RPBE//r2SCAN+rVV10 run on Si(100)-(2×1), with one F on each dimer atom, etch step (*Si)2(*SiF)Si• + C2F6(g) → (*Si)2(*SiF)SiF + CF3(CF2)(g) (the dangling bond taking F from C2F6), 1.18 nm² cell (remark: r2SCAN+rVV10 missed its lab check on barriers; its electronic state is in doubt; semilocal DFT tends to lower or remove radicals' barriers) finished: activation energy Ea, referenced to the adsorbed state = 0.95 eV, energy of the TS referenced to the separated reactants = 1.21 eV, reverse barrier height referenced to the adsorbed products = 1.34 eV, effective activation energy Ea,eff (largest uphill climb from any state to a later one, desorption included) = 1.21 eV
optB88-vdW//r2SCAN+rVV10 run on amorphous SiO2 with 4.1 OH per nm², reaction O-H* + Ru(PhEt)(Et-chd) → O-Ru(PhEt)(Et-chd·H)* (Ru(PhEt)(Et-chd) = (1-ethyl-1,4-cyclohexadiene)(ethylbenzene)ruthenium) at a full inhibitor layer of trimethoxy(propyl)silane (bound by Si(nPr)(OMe)3 + H* → SiC5H13O2* + CH4O; 2.8 per nm²), 1.45 nm² cell (remark: not checked against measurements; a structure isn't fully relaxed; crowded by its periodic images; from a constrained structure, not a true saddle; one patch of a glass that a learned potential made; the slab has a lower form) finished: activation energy Ea referenced to the adsorbed state = 6.28 eV